First-principles data

When the W monomer on Ru(0001) with a quarter of the first-layer atoms replaced by Mn is calculated with r²SCAN+rVV10 (remark: this method missed its lab check on metal adatoms; the added element's arrangement is assumed), the E_ad, free-atom reference (negative for exothermic adsorption) is -7.010 eV. We ran PBEsol on a single Ru adatom on two layers of pseudomorphic Pt on Ir(111) (remark: the same calculation in r2SCAN+rVV10 missed its lab check on metal adatoms; the added element's arrangement is assumed) and found that its E_ad, free-atom reference (negative for exothermic adsorption) is -4.819 eV. We ran RPBE on the Mo monomer on W(110) with a quarter of the first-layer atoms replaced by Al (remark: the same calculation in r2SCAN+rVV10 missed its lab check on metal adatoms; the added element's arrangement is assumed) and found that its E_ad, free-atom reference (negative for exothermic adsorption) is -4.763 eV. We ran RPBE on a lone Cu adatom on an Pd-doped Cu(100) surface (1/4 of top-layer sites substituted) (remark: the same calculation in r2SCAN+rVV10 missed its lab check on metal adatoms; the added element's arrangement is assumed) and found that its E_ad, free-atom reference (negative for exothermic adsorption) is -2.498 eV. When Au_1 on Mo(110) is calculated with PBEsol (remark: the same calculation in r2SCAN+rVV10 missed its lab check on metal adatoms), the E_ad, free-atom reference (negative for exothermic adsorption) is -4.071 eV. We ran PBEsol on one adsorbed Ru atom on a (110)-oriented Ta substrate compressed by 1.5% along both in-plane directions (remark: the same calculation in r2SCAN+rVV10 missed its lab check on metal adatoms) and found that its E_ad, free-atom reference (negative for exothermic adsorption) is -7.717 eV. We ran PBEsol on one adsorbed Ir atom on a (111)-oriented Rh substrate compressed by 1.5% along both in-plane directions (remark: the same calculation in r2SCAN+rVV10 missed its lab check on metal adatoms; functionals disagree on its spin) and found that its E_ad, free-atom reference (negative for exothermic adsorption) is -5.790 eV.